monoclinic HfO2 (P21/c), Cr on Hf's site, charge +2, spin 1, about C1 symmetry by DD-PBE0 on HSE06 geometries (remark: a lower, rearranged state exists) -> total spin population on the Cr atoms 1.15 electrons, total spin population on the Hf atoms -0.01 electrons, total spin population on the O atoms 0.86 electrons
Mo at the (21-31) TB in hcp Ru, 1 solute atom per 0.93 nm² by r²SCAN (remark: only its sign was checked against measurements; the host has moments that may be an artifact) -> Rice-Wang embrittlement energy per solute atom, signed negative for embrittlers and positive for cohesion enhancers, solute not redistributed after cleavage 0.22 eV, ΔW_sep per unit area, no solute redistribution after cleavage 0.04 J/m2
gaseous tris(acetylacetonato)rhodium (Rh(acac)3), O atom (bonded to C and Rh; one of 6 alike), isolated, in vacuum by RPBE ΔSCF on r²SCAN+rVV10 geometries (remark: its lab check passed, but lacked some of these elements) -> O 1s ionization potential (IP, relative to vacuum, aligned to one experimental line) 536.68 eV, oxygen 1s core-electron binding energy shift (ΔCEBE) from O bonded to 2 H in gaseous H2O -3.22 eV
gas-phase reaction HfCp2(NH2)2 → HfCp2(NH2) + NH2 by a collision-limit estimate on PBE0-D3(BJ) (remark: not checked against measurements) -> maximum possible log10 k∞ at 200 °C, k∞ in s⁻¹ -20.1, maximum possible log10 k∞ at 300 °C, k∞ in s⁻¹ -13.5, maximum possible log10 k∞ at 400 °C, k∞ in s⁻¹ -8.9
the reaction Sc(CH3)Cp2* → ScCp2* + CH3* on Al/Sc-terminated Al3Sc(111) by rev-vdW-DF2 (remark: the barrier may be far too high, as the path may not begin at the reactant's lowest pose; the saddle is mainly another motion than the bond's breaking) -> Sc–C distance in the transition state, breaking bond 2.58 angstrom, imaginary frequency of the transition state (magnitude, rigid slab) 39 cm^-1, net charge on the adsorbate at the saddle point (Bader partitioning) -0.24 e, ΔE_ZPE‡ for the forward reaction -0.03 eV
Cu (copper) (Fm-3m), (5 -1 1) surface, vicinal to (100), no surface reconstruction by LDA on rescaled PBEsol geometries (remark: not checked against measurements) -> E_surf 2.08 J/m2
am-InGaZnO4 with a surface OH concentration of 6.9 per nm², C atom (bonded to 3 H and N; one of 8 alike) of intact adsorbed Sn(NMe2)4, adsorption density 0.86 nm⁻² by r²SCAN+rVV10 (remark: one small patch, and a learned potential made the glass; the surface is metastable, as it has a lower form; at best metastable, as a reacted form is lower) -> C–H bond length 1.09 angstrom, C–N bond length 1.48 angstrom, vertical distance above the highest heavy atom of the adsorbate-free surface 0.7 angstrom
aqueous-phase rupture of the Ge–N linkage in Ge(OH)3-NH2, a molecular model of surface-oxidised germanium nitride, by H2O2 whose O–O bond stays unbroken, 3 additional explicit water molecules, 1 M etchant, associative mechanism by ωB97M-V/C-PCM//B3LYP-D4 (remark: this method missed its lab check) -> relative free energy ΔG of the adduct INT3 at 25 °C with the separated reactants as reference 9.0 kJ mol⁻¹, relative Gibbs energy of TS4 (Ge-O bond breaking, 25 °C, separated reactants set to zero) 12.4 kJ mol⁻¹, Gibbs free energy change from the separated reactants to the fourth intermediate (an adduct) at 25 °C -24.7 kJ mol⁻¹, relative free energy ΔG of the Ge–N bond-breaking transition state TS5 at 25 °C (separated reactants taken as zero) 9.6 kJ mol⁻¹, Gibbs free energy of the product complex relative to the separated reactants at 25 °C -14.8 kJ mol⁻¹
perovskite-type SrTiO3 co-doped on the Ti sublattice with 1 Y and 1 Ta per 4 formula units, most stable configuration found, fully relaxed, P1 symmetry, pseudocubic a ≤ b ≤ c, clamped single-domain values at 0 K by PBEsol (remark: the same calculation in r2SCAN+rVV10 missed its lab check; the field probably drives it into or near another form; the cell is polar, so this may be a frozen ferroelectric's response; omits the quantum motion that keeps real SrTiO3 non-polar) -> effective dielectric constant along the a axis over a ±1 MV/cm field range 110, field-induced polarization along a at 1 MV/cm (stiffer sense) 5.37 μC cm⁻², ESD at 1 MV/cm along a (stiffer bias polarity) 2.53 J/cm³, dielectric polarisation induced along a by a 1 MV cm⁻¹ field in the higher-permittivity sense 13.95 μC cm⁻², stored energy density at 1 MV/cm along a (softer field polarity) 8.08 J/cm³
initially bare anatase TiO2(101), after adsorbing 3.4 HCl per nm², 1.16 nm² cell by r²SCAN+rVV10 (remark: from a provisional projection) -> initial-state average ICOHP of the back bonds to Ti left unbroken, for surface O that gains 1 added H neighbours -5.92 eV, ⟨ICOHP⟩ of intact O–Ti backbonds, after modification, surface O with 1 added H -3.78 eV
amorphous Al2O3 film surface with an areal OH density of 7.2/nm², reaction MoCl5 → MoCl4* + Cl* at a full inhibitor layer of benzotriazole (bound by benzotriazole + OH* → C6H4N3* + H2O; 3.6 per nm²), surface cell area 1.11 nm², p = 10 Pa by transition-state theory on rev-vdW-DF2//r²SCAN+rVV10 (remark: not checked against measurements; a structure isn't fully relaxed; from a constrained structure, not a true saddle; one patch of a glass that a learned potential made; the final products' energy is unknown; the slab has a lower form; the top may be a constrained point on the way into the layer; with estimated vibrations) -> log10(net TOF / s⁻¹) at 250 °C, without competing reactions -32.4, log10(net TOF / s⁻¹) at 400 °C, without competing reactions -25.7, log10(net TOF / s⁻¹) at 550 °C, without competing reactions -21.5
the aqueous cleavage of the In-As bond of In(OH)2(H2O)-AsH2 (a cluster model of InAs) by H2SO4, 3 further explicit waters, etchant at 1 mol/L, its parts already together, a path on which the metal first binds the new group by LC-ωPBE-D3(BJ)/SMD//B3LYP-D4 (remark: this method missed its lab check; the change with temperature is unreliable; the metal has fewer neighbors than in many solids, so may react far more easily than its film; the metal may hold too few waters; ωB97M-V's barriers on metals are below measured ones) -> per-bond log10 TST rate (rate in s⁻¹) for 1 M preassociated etchant at T = 80 °C 1.6, per-bond log10 TST rate (rate in s⁻¹) for 1 M preassociated etchant at T = 160 °C 3.6